First-principles data

- Ca2Pt2Sn in C2/c: DFT-r2SCAN electrons per atom (filled shells, Pt 5d) 9.3, band centre from the Fermi level (filled shells, Pt 5d) -3.37 eV, electrons per atom (filled shells, Sn 5s) 1.6, band centre from the Fermi level (filled shells, Sn 5s) -7.78 eV, electrons per atom (filled shells, Sn 5p) 3.3, band centre from the Fermi level (filled shells, Sn 5p) -3.11 eV
- Ti3Mo2In in P4/mmm: DFT-r2SCAN electrons per atom (filled shells, Ti 3d) 2.8, band centre from the Fermi level (filled shells, Ti 3d) -1.45 eV, electrons per atom (filled shells, Mo 4d) 5.5, band centre from the Fermi level (filled shells, Mo 4d) -1.67 eV, electrons per atom (filled shells, In 5s) 1.1, band centre from the Fermi level (filled shells, In 5s) -5.99 eV
- ScTaPd14 in P4/mmm: DFT-r2SCAN electrons per atom (filled shells, Sc 3d) 1.7, band centre from the Fermi level (filled shells, Sc 3d) -2.80 eV, electrons per atom (filled shells, Ta 5d) 3.5, band centre from the Fermi level (filled shells, Ta 5d) -3.43 eV, electrons per atom (filled shells, Pd 4d) 9.3, band centre from the Fermi level (filled shells, Pd 4d) -2.72 eV
- La2Mg4RuPt in Amm2: DFT-r2SCAN electrons per atom (filled shells, Pt 5d) 9.2, band centre from the Fermi level (filled shells, Pt 5d) -3.47 eV
- Y2Cu3In in Fmmm: DFT-r2SCAN electrons per atom (filled shells, In 5p) 2.8, band centre from the Fermi level (filled shells, In 5p) -2.12 eV
- BaAgFeF7 in Cc: r²SCAN+U electrons per atom (filled shells, F 2p) 5.7, band centre from the valence band top (filled shells, F 2p) -2.97 eV
- C14H13NO4 in Pc: r²SCAN+rVV10 electrons per atom (filled shells, C 2p) 2.7, band centre from the valence band top (filled shells, C 2p) -4.64 eV, electrons per atom (filled shells, H 1s) 0.7, band centre from the valence band top (filled shells, H 1s) -4.83 eV, electrons per atom (filled shells, O 2p) 4.5, band centre from the valence band top (filled shells, O 2p) -3.28 eV
- Rh3SbTe in Pmc2_1: DFT-r2SCAN electrons per atom (filled shells, Rh 4d) 8.4, band centre from the Fermi level (filled shells, Rh 4d) -2.64 eV, electrons per atom (filled shells, Sb 5s) 1.5, band centre from the Fermi level (filled shells, Sb 5s) -10.55 eV, electrons per atom (filled shells, Sb 5p) 3.1, band centre from the Fermi level (filled shells, Sb 5p) -4.49 eV
- CaLaAl in R-3m: DFT-r2SCAN electrons per atom (filled shells, La 5d) 2.5, band centre from the Fermi level (filled shells, La 5d) -1.48 eV, electrons per atom (filled shells, La 4f) 0.1, band centre from the Fermi level (filled shells, La 4f) -1.10 eV, electrons per atom (filled shells, Al 3p) 2.6, band centre from the Fermi level (filled shells, Al 3p) -1.62 eV
- Re2O4Cl5 in P-1: r²SCAN+rVV10 electrons per atom (filled shells, Re 5d) 4.2, band centre from the valence band top (filled shells, Re 5d) -5.60 eV, electrons per atom (filled shells, O 2p) 4.5, band centre from the valence band top (filled shells, O 2p) -4.40 eV, electrons per atom (filled shells, Cl 3p) 5.3, band centre from the valence band top (filled shells, Cl 3p) -2.74 eV
- Ti2Pd3Zn in P4mm: DFT-r2SCAN electrons per atom (filled shells, Ti 3d) 2.8, band centre from the Fermi level (filled shells, Ti 3d) -2.23 eV, electrons per atom (filled shells, Pd 4d) 9.3, band centre from the Fermi level (filled shells, Pd 4d) -3.65 eV, electrons per atom (filled shells, Zn 3d) 9.9, band centre from the Fermi level (filled shells, Zn 3d) -7.55 eV
- Cu5GaSi in Cmcm: DFT-r2SCAN electrons per atom (filled shells, Cu 3d) 9.7, band centre from the Fermi level (filled shells, Cu 3d) -3.76 eV, electrons per atom (filled shells, Ga 4s) 1.4, band centre from the Fermi level (filled shells, Ga 4s) -7.24 eV, electrons per atom (filled shells, Ga 4p) 2.8, band centre from the Fermi level (filled shells, Ga 4p) -4.00 eV
- RbK2LaF6 in R3: DFT-r2SCAN electrons per atom (filled shells, Rb 4p) 6.0, band centre from the valence band top (filled shells, Rb 4p) -6.64 eV, electrons per atom (filled shells, K 3p) 6.0, band centre from the valence band top (filled shells, K 3p) -9.36 eV, electrons per atom (filled shells, La 5d) 1.0, band centre from the valence band top (filled shells, La 5d) -1.11 eV
- NiP2O7 in R-3: r²SCAN+U electrons per atom (filled shells, Ni 3d) 7.9, band centre from the valence band top (filled shells, Ni 3d) -3.89 eV, electrons per atom (filled shells, P 3p) 1.1, band centre from the valence band top (filled shells, P 3p) -5.31 eV, electrons per atom (filled shells, O 2p) 4.9, band centre from the valence band top (filled shells, O 2p) -2.90 eV
- ZnNiF4 in C2/c: r²SCAN+U electrons per atom (filled shells, Zn 3d) 10, band centre from the valence band top (filled shells, Zn 3d) -3.16 eV, electrons per atom (filled shells, Ni 3d) 8.1, band centre from the valence band top (filled shells, Ni 3d) -1.58 eV, electrons per atom (filled shells, F 2p) 5.8, band centre from the valence band top (filled shells, F 2p) -2.95 eV
- CaMg2I6 in C2/m: r²SCAN+rVV10 electrons per atom (filled shells, I 5p) 5.6, band centre from the valence band top (filled shells, I 5p) -1.44 eV
- SrAuScTe3 in Cmcm: r²SCAN+rVV10 electrons per atom (filled shells, Te 5p) 4.8, band centre from the valence band top (filled shells, Te 5p) -3.03 eV
- La4Ni2Hg3 in P2/m: DFT-r2SCAN electrons per atom (filled shells, La 5d) 2.5, band centre from the Fermi level (filled shells, La 5d) -1.91 eV, electrons per atom (filled shells, La 4f) 0.2, band centre from the Fermi level (filled shells, La 4f) -1.41 eV, electrons per atom (filled shells, Ni 3d) 8.9, band centre from the Fermi level (filled shells, Ni 3d) -1.92 eV
- orthorhombic osmium diboride: DFT-r2SCAN electrons per atom (filled shells, Os 5d) 6.7, band centre from the Fermi level (filled shells, Os 5d) -4.70 eV, electrons per atom (filled shells, B 2p) 2.4, band centre from the Fermi level (filled shells, B 2p) -6.25 eV
- Ba4SrSb3O12 in Im-3m: DFT-r2SCAN electrons per atom (filled shells, O 2p) 5.1, band centre from the Fermi level (filled shells, O 2p) -5.08 eV
- KPuF6 in P-31c: r²SCAN+U electrons per atom (filled shells, F 2p) 5.4, band centre from the valence band top (filled shells, F 2p) -2.08 eV
- Y6SiAs2S3 in C2/m: DFT-r2SCAN electrons per atom (filled shells, Y 4d) 2.0, electrons per atom (filled shells, Si 3p) 3.2, band centre from the Fermi level (filled shells, Si 3p) -1.89 eV, electrons per atom (filled shells, As 4s) 1.5, band centre from the Fermi level (filled shells, As 4s) -11.30 eV, electrons per atom (filled shells, As 4p) 3.9
- Na5MnO4 in Pmn21: r²SCAN+U electrons per atom (filled shells, Mn 3d) 5.0, band centre from the valence band top (filled shells, Mn 3d) -3.13 eV, electrons per atom (filled shells, O 2p) 5.3, band centre from the valence band top (filled shells, O 2p) -2.26 eV
- C15H14Cl2 in P-1: r²SCAN+rVV10 electrons per atom (filled shells, C 2p) 3.0, electrons per atom (filled shells, H 1s) 0.7, band centre from the valence band top (filled shells, H 1s) -5.50 eV, electrons per atom (filled shells, Cl 3p) 5.1, band centre from the valence band top (filled shells, Cl 3p) -2.75 eV